Calculated properties

trigonal Sc₂Au₄ZnAl (P-3m1) | r2SCAN | rigidity modulus: 54.5 GPa | Young's modulus E: 143 GPa
orthorhombic TaFeSi (Pnma) | r2SCAN | rigidity modulus: 113.8 GPa | Young's modulus E: 286 GPa
monoclinic MgBe₂H₆ (C2/c) | r2SCAN | rigidity modulus: 26 GPa | Young's modulus E: 62 GPa
CeCoC (P21/c) | r2SCAN | rigidity modulus: 39 GPa | Young's modulus E: 105 GPa
Sc2Ni4Cu2Ga5 (Pm-3) | r2SCAN | rigidity modulus: 68 GPa | Young's modulus E: 175 GPa
tetragonal Ti₃SiO₈ (P-42₁m) | r2SCAN+U | rigidity modulus: 135 GPa | Young's modulus E: 342 GPa
cubic Ti₆MnSb (Pm-3) | PBEsol | rigidity modulus: 45 GPa | Young's modulus E: 119 GPa
trigonal CoF₂ (P-31m) | r2SCAN+U | rigidity modulus: 40 GPa | Young's modulus E: 106 GPa; vs experimental value: CoF2 (rutile, P42/mnm): shear modulus 37.71 GPa (298 K, Hill average from single-crystal elastic constants, ultrasonic pulse)